Calculated properties

compound  space group  system  theory  remark  result
Mg3HfPd4  I4/mmm  neutral Hf vacancy, 32-atom cell  MGGAC  -  density of states within about 0.4 eV of the Fermi level 0.482 states/eV per atom
SrYIr₄  F4̄3m, no. 216  substitutional Ba impurity at the Sr site (Ba_Sr), 1 out of 4  BLYP  doubtful: it includes the strain energy of another functional's geometry  substitution energy 1.15 eV
MgHgTe₂  Pmn2₁, no. 31  -  PBEsol  doubtful  mean electronic relative permittivity 10.43; long-wavelength refractive index (mean over directions) 3.230
AuInTe₂  -  free-standing 2D crystal  r2SCAN+D3(BJ)  -  ionization potential 5.90 eV
AlB₆N₇  C2, no. 5  substitutional Si impurity at the B site (Si_B) (site 3 of 3), 1 out of 24  r2SCAN  -  substitution energy 4.00 eV
CuCoSnS₄  Imma, no. 74  substitutional Fe impurity at the Co site (Fe_Co), 1 out of 4  r2SCAN  -  net spin moment of the cell 1 μB; largest spin moment on one atom 1.179 μB
Nb₅In₂(100)  C2/m, no. 12  5.0 Å thick film  r2SCAN  -  work function 3.69 eV
BaGaGe  P6₃/mmc, no. 194  substitutional La impurity at the Ba site (La_Ba) (site 2 of 2), 1 out of 12  r2SCAN  -  substitution energy -0.39 eV
CaPdCuGa2  I-4m2  (100) surface, 8.5 Å film  HISS  -  work function 3.82 eV
SrAs₂Se₂S₂  P1, no. 1  -  DD-r2SCANH  -  calculated band gap 2.11 eV
Sc5Ir4In  P4/mmm  -  LAK  -  calculated band gap 0.00 eV
HfSn₂GeO₈(100)  Cmmm, no. 65  9.9 Å thick film  PBEsol  -  surface energy 1.12 J/m2
In2Ga4Te5Se  -  Sb substituting for Te (site 3 of 5) in a sheet, 1 in 15  r2SCAN  -  lattice constant a 4.102 Å; lattice constant b 24.11 Å; height between the outermost atoms 5.408 Å; mean distance from the doped site to its 3 nearest neighbours 2.835 Å; change in area per atom -0.980 %
RuCoNi2  P-6m2  (11-20) surface, 5.1 Å film  BEEF-vdW  doubtful: it includes the strain energy of another functional's geometry  surface energy 2.45 J/m2
MnFe2Co3  Cmmm  (100) surface, 8.3 Å film  HSE06  -  calculated band gap 0.00 eV
La₃Pt₃P₂  -  (001)-oriented slab, ca. 8 Å thick, in the ordered crystal's own setting, outermost Pt sites occupied by Au  r2SCAN  -  density of states within about 0.2 eV of the Fermi level 0.475 states/eV per atom
GeS2  I-42d  Mg substituting for Ge, 1 in 10  PBEsol  -  substitution energy 0.93 eV
LaWO₄  C2/c, no. 15  -  WC  -  density of states within about 0.4 eV of the Fermi level 0.453 states/eV per atom
K2Ag2GeSe4  Fddd  (010) surface, 10.2 Å film  HSE06  -  ionization potential 5.80 eV
MgBeZn₂Te₄  P3m1, no. 156  -  PBEsol  -  elastic Debye temperature 222.4 K
MgIn₂Po₄(101)  I4̄2m, no. 121  17.1 Å thick film  PBEsol  -  ionization potential 4.77 eV
Sr₂InGa₃O₈  R3̄m, no. 166  -  r2SCANh  -  energy of mixing from SrIn2O4 and SrGa2O4 in the Fd-3m structure 5.030 meV/atom
CaMgGa₂  P4/mmm, no. 123  -  TASK  -  density of states within about 0.4 eV of the Fermi level 0.261 states/eV per atom
ScIn2Ga3N6  P3m1  Ge substituting for N (next to 3 Ga and 1 Sc), 1 in 24  PBEsol  -  calculated gap between filled and empty levels 0.000 eV
NiCuSn₂  P3̄m1, no. 164  substitutional Al impurity at the Sn site (Al_Sn), 1 out of 18  PBEsol  -  substitution energy 0.09 eV
Sc₆PtSe₅(010)  C2/m, no. 12  17.2 Å thick film  r2SCAN  -  work function 3.01 eV
Sr3Cd2P4  C2/m  C substituting for P (8-fold site), 1 in 16  PBEsol  -  substitution energy 3.62 eV
W₃MoS₄Se₂Te₂  P3m1, no. 156  substitutional Cl impurity at the S site (Cl_S) (site 4 of 4), 1 out of 16  rVV10  doubtful  net spin moment of the cell 0.236 μB; largest spin moment on one atom 0.034 μB
Ag₁₃In₂(100)  P1̄, no. 2  9.9 Å thick film  PBEsol  -  surface energy 1.12 J/m2
ScZrBi  -  (001) film, about 8 Å thick (on the ordered crystal's own axes), with Hf for the outermost Sc  PBEsol  -  density of states within about 0.2 eV of the Fermi level 1.119 states/eV per atom
LiO (dilithium peroxide)  P4₂/mnm, no. 136  neutral H interstitial defect (Hᵢ), Li-rich case, periodic cell with 32 atoms  r2SCAN+D3(BJ)  doubtful  formation energy -0.57 eV
CsUAgSe₃  Cmcm, no. 63  neutral vacant U site (Va_U), 36 atoms/cell  PBEsol+SOC  doubtful  density of states within about 0.4 eV of the Fermi level 0.622 states/eV per atom; net spin moment of the cell 4.052 μB; largest spin moment on one atom 1.305 μB; largest orbital moment on one atom, in size 2.207 μB